{"formula": "rutile TiO2", "sg": "P42/mnm", "case": "Tc on Ti's site, charge -1, spin 1, about D2h symmetry, nucleus: Ti with 6 O at 1.92 to 1.98 Å, 3.6 Å from the atom with the most spin, mean of 4 alike", "xc": "PBEsol on HSE06 geometries", "remark": "hardly checked against measurements for such a metal; much of the isotropic part may be the PAW potential's error; the orbital term is left out, and may be large", "isotropic hyperfine parameter a for ⁴⁷Ti [MHz]": 0.35}